First-principles data

Q: What does DFT-HSE06 give for 2H-copper aluminum oxide(10-10) surface (slab thickness = 9.9 Å)?
A: The surface formation energy is 0.96 J/m².

Q: What does PET-OMat-S (machine-learned potential) give for MnCo4Ni8(100) surface (C2/m, monoclinic) (slab thickness = 3.9 Å)?
A: The surface formation energy is 2.57 J/m².